DFT results

| crystal | case | theory | remark | isotropic hyperfine constant a(²⁹Si) [MHz] | ²⁹Si anisotropic hyperfine parameter b (with A∥ = a + 2b) [MHz] |
|---|---|---|---|---|---|
| 4H-SiC | Ta(i), 4H polytype, charge 0, spin 1/2, about C3v symmetry, nucleus: Si with 4 C at 1.87 to 1.89 Å, 3.68 Å from the atom with the most spin, mean of 3 alike | PBEsol on HSE06 geometries | the isotropic part lacks core polarization | -8.18 | -0.92 |
| Si | H(i), charge 0, spin 1/2, about D3d symmetry, nucleus: Si with 1 H at 1.62 Å and 3 Si at 2.32 Å, with the most spin, mean of 2 alike | r²SCAN on HSE06 geometries | this charge is never the stable one; probably depends on the cell's size; the isotropic part lacks core polarization | -103 | -22.6 |
| β-Si3N4 | P(Si)-Vac(N) associate, charge +1, spin 1/2, on the N site with 3 Si at a mean 1.74 Å, about C1 symmetry, nucleus: Si with 4 N at 1.73 Å, 5.89 Å from the atom with the most spin | HSE06 | this charge is never the stable one; the isotropic part lacks core polarization | -16.2 | -1.57 |
| AlN | Si(N), charge +1, spin 1, about Cs symmetry, nucleus: Si with 4 Al at 2.26 to 2.41 Å, part of the defect and with the most spin | r²SCAN on HSE06 geometries | the isotropic part lacks core polarization | -37.6 | 36.8 |